DFT results

r2SCAN+U run on Ni₂O(SO₄) [No. 141] finished: largest atomic moment = 1.69 μB, magnetisation = 0.00 T, lead of parallel spins over the best other order = -1.8 meV per magnetic atom
r2SCAN+U run on La₂MnGaO₆ [No. 14] (remark: the magnetic order is undecided) finished: largest atomic moment = 3.36 μB, magnetisation = 0.00 T, lead of parallel spins over the best other order = 0.0 meV per magnetic atom
DFT-r2SCAN run on K₃OCl [No. 148] finished: volume = 29.3 Å³ per atom
r2SCAN+U run on FeO [No. 14] finished: spin polarisation of a current along its best direction = 0.0 %, largest altermagnetic splitting = 0.00 eV, mean altermagnetic splitting = 0.000 eV, lead of the best altermagnetic order over the best other = -24.0 meV per magnetic atom
DFT-r2SCAN run on SrP [No. 189] finished: density = 3.46 g/cm³, energy above competing phases = -26 meV/atom, cohesive energy = 3.84 eV/atom
r2SCAN+rVV10 run on K₃BeH₅ [No. 186] finished: formation energy = -0.33 eV per atom
r2SCAN+rVV10 run on LiRuBrF₅ [No. 85] finished: formation energy = -2.06 eV per atom
DFT-PBE run on GdMgAu2 [P4/mmm] finished: bulk modulus = 75 GPa
DFT-r2SCAN run on TaW₆Ge [No. 140] finished: bulk modulus = 275 GPa
r2SCAN+rVV10 run on Ti₂Be₄B₂C₃ [No. 166] finished: bulk modulus = 233 GPa
DFT-r2SCAN run on KRu(PO₄)₂ [No. 12] finished: largest atomic moment = 1.46 μB, magnetisation = 0.00 T, lead of parallel spins over the best other order = -63.7 meV per magnetic atom
DFT-HSE06 run on TiO2(B) [C2/m] finished: computed band gap = 4.38 eV [observed: band gap 3.0 eV (TiO2 (B), n-type)]